Calculated properties

Fe4PtNi(110) surface [Pmmm] (4.2 Å thick layer) was studied in HSE, where its magnetic moment equals 2.38 μB per atom. Within HSE, HfTiAu2 [C2/m] is found to have a magnetic moment of 0.41 μB per atom. Fe2CoNi4(11-20) surface [R3m] (4.9 Å thick layer) was studied in r²SCAN, where its magnetic moment equals 1.60 μB per atom. Within LDA, the (110) surface of Zr4CrZn3 [P4/mmm] (4.6 Å film) is found to have a magnetic moment of 0.04 μB per atom. A nanosheet of CrSb3S8 [R-3m] (2-layer slab) was studied in rev-vdW-DF2, where its magnetic moment equals 0.12 μB per atom. The (110) surface of CoTi2Se4 [C2/m] (10.0 Å film) was studied in optB88-vdW, where its magnetic moment equals 0.12 μB per atom. Within HSE, Ti2Pd2Sn [R-3m] is found to have a magnetic moment of 0.45 μB per atom. TaMn(110) surface [Pm-3m] (6.4 Å thick layer) was studied in HSE, where its magnetic moment equals 0.81 μB per atom. Pt4NiCu5(100) surface [C2/m] (13.0 Å thick layer) was studied in HSE, where its magnetic moment equals 0.18 μB per atom. Within LDA, a slab cut parallel to the (111) plane of MoO2 (~8 Å thick, outermost O replaced by S) is found to have a magnetic moment of 0.18 μB per atom. A (100) film of ScNiC2 (about 8 Å thick, with Cu for the outermost Ni) was studied in rMS-RPBEl, where its magnetic moment equals 0.07 μB per atom. Fe6CoPt2Ni [P4mm] was studied in HSEsol, where its magnetic moment equals 2.23 μB per atom. Within r²SCAN+rVV10, BaCo2F6 [P-31m] is found to have a magnetic moment of 0.67 μB per atom. VNbO4(110) surface [C2/m] (11.0 Å thick layer) was studied in HSE, where its magnetic moment equals 0.33 μB per atom. Within GGA-PBEsol, the (110) surface of Hf2MnRh [P4/mmm] (6.7 Å film) is found to have a magnetic moment of 0.34 μB per atom. Co3Cu4(11-20) surface [R3m] (6.2 Å thick layer) was studied in r²SCAN, where its magnetic moment equals 0.82 μB per atom. Ba2CuSi2O7 [P-421m] was studied in r²SCAN+D4, where its magnetic moment equals 0.08 μB per atom. MnCO3 [P2/c] was studied in r²SCAN (remark: not the ground state), where its magnetic moment equals 1.00 μB per atom. Rb2RhCo2S4 [Fmmm] was studied in r²SCAN, where its magnetic moment equals 0.33 μB per atom. K2AgNiBr6 [R-3] was studied in HSE, where its magnetic moment equals 0.10 μB per atom. Within r²SCAN, a slab cut parallel to the (001) plane of FeF2 (~10 Å thick, outermost F replaced by Cl) is found to have a magnetic moment of 1.33 μB per atom. Within HSE, K2VCl3F(010) surface [Immm] (4.9 Å thick layer) (remark: not the ground state) is found to have a magnetic moment of 0.43 μB per atom. rosiaite-type MnSb2O6(11-20) surface (7.8 Å thick layer) was studied in r²SCAN, where its magnetic moment equals 0.56 μB per atom. Within HSE, Fe2NiGa(100) surface [I4/mmm] (3.5 Å thick layer) is found to have a magnetic moment of 1.63 μB per atom.